First-principles data

| Compound | Symmetry | Method | Remark | net magnetic moment μ [μ_B/atom] |
|---|---|---|---|---|
| cubic HfRhBi | F-43m, cubic | r2SCAN+rVV10 | - | 0.00 |
| monoclinic LuBeScHfO6 | P21, monoclinic | r2SCAN | - | 0.00 |
| orthorhombic Si2C | Pna21, orthorhombic | r2SCAN | - | 0.00 |
| Sc4As3Se | Pm-3m | r2SCAN+rVV10 | - | 0.00 |
| tetragonal Ag2BeSiTe4 | I-4, tetragonal | r2SCAN+rVV10 | - | 0.00 |
| sulvanite-type Cu3NbTe4 | P-43m, cubic | HSE06 | - | 0.00 |
| monoclinic Ca2YCu2Si2S | P21/m, monoclinic | r2SCAN | - | 0.00 |
| CaVO(AsO4) | P21 | r2SCAN | the magnetic order is undecided | 0.25 |
| orthorhombic PtTiO4 | Pnma, orthorhombic | r2SCAN | - | 0.00 |
| triclinic Tl4Si2Te5Se | P-1, triclinic | r2SCAN+rVV10 | - | 0.00 |
| MgCdCl4 | P2/m | HSE06+D3 | - | 0.00 |
| Pb2ZrTiO6 | R3m | r2SCAN | - | 0.00 |
| orthorhombic MgSiP2 | Pna21, orthorhombic | HSEsol | - | 0.00 |
| triclinic AgRh3As2Se6 | P1, triclinic | r2SCAN+rVV10 | - | 0.00 |
| Sc4Ni2Rh2SnTe3 | Cmm2 | r2SCAN+rVV10 | - | 0.00 |
| orthorhombic KNaMg2H2F4 | Cmmm, orthorhombic | r2SCAN+rVV10 | - | 0.00 |